theta-aluminium oxide (C2/m, monoclinic), complex of N at the O position and N at the O position, charge +1, spin 1/2, on the O site with 3 Al at a mean 1.79 Å and the O site with 3 Al at a mean 1.79 Å, about C2h symmetry, nucleus: Al with 5 O at 1.85 to 2.00 Å and 1 N at 2.04 Å, 2.04 Å from the atom with the most spin, mean of 2 alike by hybrid DFT (HSE06) (remark: this charge is never the stable one; the isotropic part lacks core polarization) → isotropic ²⁷Al hyperfine coupling a -11.6 MHz, axial ²⁷Al hyperfine coupling b (A∥ = a + 2b) 0.48 MHz
aluminum nitride, Tc at the Al position, charge -2, spin 2, about Cs symmetry, nucleus: Al with 4 N at 1.81 to 1.92 Å, 3.27 Å from the atom with the most spin, mean of 2 alike by r²SCAN on HSE06 geometries (remark: the isotropic part lacks core polarization) → isotropic ²⁷Al hyperfine coupling a 3.49 MHz, axial ²⁷Al hyperfine coupling b (A∥ = a + 2b) -0.39 MHz